| crystal | symmetry | functional | remark | result |
|---|---|---|---|---|
| ZrAsSe | Immm | r2SCAN | - | shortest As–As bond length 2.49 Å; nearest-neighbour bond length d(Zr–Se) 2.74 Å |
| Hf2Al3 | Fdd2 | r2SCAN | - | ⟨ε<sub>2</sub>^inter⟩ (800–2500 nm) 27 |
| Bi<sub>2</sub>Ga<sub>2</sub>Sc<sub>5</sub> | Cmce | r2SCAN | - | average Bader volume of Sc 12.9 Å³; average Bader volume of Ga 30.3 Å³; average Bader volume of Bi 40.8 Å³ |
| Nb2MnFe3 | P63/mmc | r2SCAN | - | computed band-gap energy 0.0 eV |
| BiLaBa<sub>2</sub>O<sub>6</sub> | I4/m | r2SCAN | - | mean atomic volume 17 Å³ per atom |
| UCs<sub>2</sub>I<sub>4</sub>Br<sub>2</sub> | P-1 | r2SCAN+U | - | Br quadrupolar coupling magnitude 67.7 MHz; highest zero-field quadrupole resonance frequency of the Br nuclei 35.2 MHz |
| D023 titanium trialuminide | - | r2SCAN | metallic, and in good metals electrons carry most of the heat | electron thermal conductivity k<sub>e</sub> at 300 K (WF law) 68 W m⁻¹ K⁻¹; Pugh's ratio B/G 1.23; compressional wave velocity 8.37 km s⁻¹; shear wave velocity 5.23 km s⁻¹; average elastic wave velocity v<sub>m</sub> 5.76 km s⁻¹; Debye temperature (Θ<sub>D</sub>) 687 K; minimum lattice contribution to the thermal conductivity 1.7 W m⁻¹ K⁻¹ |
| PdTiHf<sub>2</sub>N | P4/mmm | r2SCAN | - | average net Bader charge per Hf atom 1.55 e; average net Bader charge per Ti atom 1.30 e; average net Bader charge per Pd atom -2.27 e; average net Bader charge per N atom -2.13 e |